First-principles data

Q: What does rev-vdW-DF2 give for β-Cl<sub>2</sub>Mg (P-3m1)?
A: The minimum optical phonon frequency ω<sub>min</sub> at the Γ point (imaginary modes negative) is 156.8 cm⁻¹, the isotropic average of the lattice thermal conductivity tensor at 300 K is 6.635 W/m-K, the lattice contribution to the thermal conductivity normal to the c axis at 300 K is 9.222 W/m-K and the average lattice thermal conductivity of the isotopically pure crystal at 300 K is 6.776 W/m-K.

Task: estimate the HSE result for CuVZn<sub>6</sub> (P4/mmm).
Answer: minimum optical phonon frequency ω<sub>min</sub> at the Γ point (imaginary modes negative) 93.62 cm⁻¹

Task: estimate the PET-OMAD-S (machine-learned potential) result for HgMgS<sub>3</sub>Zn (Imm2).
Answer: minimum optical phonon frequency ω<sub>min</sub> at the Γ point (imaginary modes negative) 35.97 cm⁻¹

Q: What does GGA-PBEsol give for AuSr<sub>2</sub> (Pnnm)?
A: The minimum optical phonon frequency ω<sub>min</sub> at the Γ point (imaginary modes negative) is 39.32 cm⁻¹.

Task: estimate the r²SCAN result for AlKS<sub>2</sub> (P-4m2).
Answer: minimum optical phonon frequency ω<sub>min</sub> at the Γ point (imaginary modes negative) 81.29 cm⁻¹

Task: estimate the r²SCAN result for Zn6SeSTe4 (I222, No. 23).
Answer: minimum optical phonon frequency ω<sub>min</sub> at the Γ point (imaginary modes negative) 51.61 cm⁻¹

Q: What does r²SCAN give for H<sub>6</sub>HfK<sub>2</sub> (P-62m)?
A: The minimum optical phonon frequency ω<sub>min</sub> at the Γ point (imaginary modes negative) is 87.33 cm⁻¹, the direction-averaged optical dielectric constant is 3.531, the mean long-wavelength refractive index is 1.879 and the birefringence Δn (n<sub>e</sub> − n<sub>o</sub>) is 0.181.

Q: What does r²SCAN+D3(BJ) give for ordered Hf<sub>3</sub>Te<sub>0.5</sub>Se<sub>1.5</sub> (Amm2) ((001)-plane biaxial strain: +0.5%)?
A: The minimum optical phonon frequency ω<sub>min</sub> at the Γ point (imaginary modes negative) is 67.90 cm⁻¹.

Q: What does GGA-PBEsol give for AlN (R3m) (at 2.5 GPa)?
A: The minimum optical phonon frequency ω<sub>min</sub> at the Γ point (imaginary modes negative) is 136.3 cm⁻¹, the isotropic average of the lattice thermal conductivity tensor at 300 K is 221.3 W/m-K, the lattice contribution to the thermal conductivity normal to the c axis at 300 K is 244.3 W/m-K and the average lattice thermal conductivity of the isotopically pure crystal at 300 K is 221.6 W/m-K.
As measured, AlN (phase not stated) at ambient pressure has a thermal conductivity of 180 W/(m K) (ceramic, sintered with 8% Y2O3, yttrium aluminate second phase). As measured, AlN (wurtzite, P63mc) at ambient pressure has a thermal conductivity of 2.5 W/(cm K) (single crystal, 300 K).

Task: estimate the GGA-PBEsol result for O<sub>4</sub>SeSr (I4<sub>1</sub>/a).
Answer: minimum optical phonon frequency ω<sub>min</sub> at the Γ point (imaginary modes negative) 103.7 cm⁻¹, direction-averaged optical dielectric constant 3.208, mean long-wavelength refractive index 1.791 and birefringence Δn (n<sub>e</sub> − n<sub>o</sub>) -0.016

Task: estimate the r²SCAN result for GeIrNiTi (I-4m2).
Answer: minimum optical phonon frequency ω<sub>min</sub> at the Γ point (imaginary modes negative) 121.6 cm⁻¹

Task: estimate the MACE-MPA-0 (machine-learned potential) result for O<sub>4</sub>ScTa (I4<sub>1</sub>/a).
Answer: minimum optical phonon frequency ω<sub>min</sub> at the Γ point (imaginary modes negative) -40.96 cm⁻¹

Task: estimate the GGA-PBEsol result for Ge<sub>8</sub>PbSn<sub>3</sub> (P3m1) ((11-20)-plane biaxial strain: -1.5%).
Answer: minimum optical phonon frequency ω<sub>min</sub> at the Γ point (imaginary modes negative) 22.58 cm⁻¹

Task: estimate the r²SCAN result for Ta2CN (P3m1) (-1% biaxial strain in the (0001) plane).
Answer: minimum optical phonon frequency ω<sub>min</sub> at the Γ point (imaginary modes negative) 86.09 cm⁻¹

Q: What does GGA-PBEsol give for orthorhombic Cu<sub>2</sub>GeSe<sub>3</sub> ((001)-plane biaxial strain: -0.5%)?
A: The minimum optical phonon frequency ω<sub>min</sub> at the Γ point (imaginary modes negative) is 51.60 cm⁻¹.

Task: estimate the EAM (force field) result for W (Pm-3n) (-2.4% biaxial strain in the (110) plane).
Answer: minimum optical phonon frequency ω<sub>min</sub> at the Γ point (imaginary modes negative) 76.77 cm⁻¹